Calculations on ordered Sr0.75Ca0.25Se2 in P2 with SG4 (remark: without LO-TO splitting) yield a highest optical phonon frequency at Γ of 232 cm-1. With PBEsol, we obtain for Cd3 Pb1 Te4 in Pmm2 (on the lattice of Cd3HgTe4) (remark: without LO-TO splitting) a highest optical phonon frequency at Γ of 169 cm-1. Calculations on Zn2IBr3 in P-4m2 with PBEsol yield an enthalpy of formation of -0.36 eV per atom. Calculations on B2 NiMn in Pm-3m (+3% uniaxial strain along [001]) with BLYP yield a DOS within ~0.2 eV of EF of 0.738 states/eV per atom, an average Fermi velocity of 3.394 10⁵ m/s, a spin polarisation near the Fermi level of -62.74 %, a largest atomic spin magnetic moment of 3.542 μ_B, an energy relative to the unstrained structure of -0.130 meV atom⁻¹ and a uniaxial normal stress (compression negative) of 0.185 GPa. With r²SCAN, we obtain for Nb3Co in Pm-3n an intrinsic resistivity at 300 K of 30.4 μΩ cm. Calculations on Li3 Lu2 Pt3 Sc1 Si3 in Imm2 with HSE06 (remark: doubtful) yield a conduction-band effective mass of 0.45 m₀. With EAM (force field), we obtain for Pd1 Pt6 Ti1 in P4/mmm (-2% biaxial strain in the (001) plane) an energy relative to the unstrained structure of 8.072 meV atom⁻¹ and a ⟨σ∥⟩ (tension positive) of -4.224 GPa. With TM, we obtain for In1 O2 Rb1 in R3m an enthalpy of formation of -1.66 eV per atom. In experiments on unstrained SiO2 (quartz, P3121), the refractive index is 1.544 (at 589 nm, birefringent). In experiments on unstrained SiO2 (α-quartz, P3121), the exciton binding energy is 0.6 eV (single crystal, approximate, absorption edge minus first exciton peak). With HSE06+BSE, we obtain for low quartz (silicon dioxide) (+2% biaxial strain in the (0001) plane, other dimensions held) a binding energy of the lowest zero-momentum exciton of 1.272 eV and an index of refraction n at a wavelength of 589 nm accounting for electron-hole attraction of 1.624. With rVV10, we obtain for Se2 Te1 in C2 (-1% uniaxial strain along [010]) (remark: doubtful: it relaxed to a cell whose proportions differ from the given one's by over 8%; without LO-TO splitting) a highest optical phonon frequency at Γ of 165 cm-1. With PET-MAD-S 1.6 (machine-learned potential), we obtain for Cu10 In1 Sn1 in C2/m (-1.6% biaxial strain in the (010) plane) (remark: without LO-TO splitting) a highest optical phonon frequency at Γ of 239 cm-1. With r²SCAN, we obtain for ordered Mg0.25Zn0.75S in P-43m (on the lattice of Zn3CdS4) a ⟨ε∞⟩ of 4.966, a n_avg (long-wavelength limit, mean over directions) of 2.228 and a double refraction (ne − no) of 0.000. Calculations on As5 Ga6 In1 Sb2 in Imm2 (+1% biaxial strain in the (001) plane) with r²SCAN yield a lattice parameter a of 4.185 Å, a b lattice parameter of 4.193 Å, a c lattice constant of 40.67 Å, a crystal density of 5.358 g/cm³, an average nearest-neighbour interatomic distance of 2.530 Å and a shortest center-to-vertex distance in the As coordination polyhedron of 2.491 Å. With HISS+SOC, we obtain for N2 Se1 Th2 in P-3m1 (-1% uniaxial strain along [1-100]) a calculated band gap of 2.71 eV. With OFR2, we obtain for SbTe5 in P2/m (+3% biaxial strain in the (001) plane, other dimensions held) a calculated band gap of 0.00 eV. With r2SCAN+D3(BJ)-ATM, we obtain for LiMg2AlO4 in I-42m a conduction-band effective mass of 0.41 m₀. With PBEsol, we obtain for InGaAs2 in P3m1 (remark: without LO-TO splitting) a highest optical phonon frequency at Γ of 244 cm-1. Calculations on cubic perovskite BaNbO3 in Pm-3m with HSE06 yield a DOS within ~0.4 eV of EF of 0.215 states/eV per atom. Calculations on ordered TaW0.5Mo0.5P2 in P-6m2 with SevenNet-l3i5 (machine-learned potential) yield a polycrystalline shear modulus in the Voigt-Reuss-Hill approximation of 104.7 GPa, a VRH Young's modulus of 275.3 GPa, an elastic constant C11 of 315.3 GPa, an elastic constant C12 of 162.0 GPa, an elastic constant C13 of 215.8 GPa and an elastic constant C33 of 513.2 GPa. Calculations on ZrSi2C3 in Imm2 with PBEsol yield a calculated min. direct gap of 0.291 eV. Calculations on calcite lutetium borate in R-3c with HSE12s yield a calculated band gap of 7.38 eV. With HSE06, we obtain for MgHg4STe4 in I-4m2 (at 6 GPa) a calculated min. direct gap of 0.787 eV. Calculations on Si4 Ti1 W1 Zr2 in Pm with r²SCAN yield a volume per atom of 15.9 Å³ per atom. With HSEsol+SOC, we obtain for Cd1 Ga1 Zr4 in I422 (remark: without LO-TO splitting) a highest optical phonon frequency at Γ of 277 cm-1.